Simulation summary

When Mo((CH3)3CN)2(N(CH3)2)2 adsorbed on Si-terminated tetragonal MoSi2(112) precovered with 4.8 CH3 per nm² (in-plane cell area 1.65 nm²) is calculated with r2SCAN+rVV10//rev-vdW-DF2 (remark: a rough estimate, and no saddle; the path's top lies elsewhere), the energy barrier for the molecule to penetrate the adlayer, relative to the gas phase is 2.75 eV.
We ran optB88-vdW//rev-vdW-DF2 on H2 adsorbed on Si-terminated TaSi2(10-12) precovered with 9.2 Cl per nm² (1.53 nm² cell) (remark: may include a further rebuilding of the surface; the layer is metastable; a rough estimate, and no saddle) and found that its energy barrier for the molecule to penetrate the adlayer, relative to the gas phase is 0.67 eV.
When N2O adsorbate on Ru(0001) with a preadsorbed Me-amd density of 3.1 nm⁻² (1.59 nm² cell, Me-amd: N,N'-dimethylacetamidinate) is calculated with RPBE//rev-vdW-DF2 (remark: a rough estimate, and no saddle), the energy barrier for the molecule to penetrate the adlayer, relative to the gas phase is 0.97 eV.
When Pt(CH2CHCH2)2* on Si-terminated PtSi(011) (b < a < c) at a preadsorbed I coverage of 5.7 nm⁻² (in-plane cell area 1.58 nm²) is calculated with optB88-vdW//rev-vdW-DF2 (remark: a rough estimate, and no saddle), the energy barrier for the molecule to penetrate the adlayer, relative to the gas phase is 0.88 eV.
When NbCl5(ads) on NbSi2(10-12) (Si-term., 6.5 CH3/nm² preadsorbed) (in-plane cell area 1.53 nm²) is calculated with r2SCAN+rVV10//rev-vdW-DF2 (remark: may include a further rebuilding of the surface; a rough estimate, and no saddle; the path's top lies elsewhere), the energy barrier for the molecule to penetrate the adlayer, relative to the gas phase is 0.67 eV.
We ran RPBE//rev-vdW-DF2 on AlI3(ads) on Al3Ta(110) (Al-term., 8.6 CH3/nm² preadsorbed) (in-plane cell area 1.4 nm²) (remark: the layer has a lower arrangement that the search missed; a rough estimate, and no saddle; the path's top lies elsewhere) and found that its energy barrier for the molecule to penetrate the adlayer, relative to the gas phase is 4.12 eV.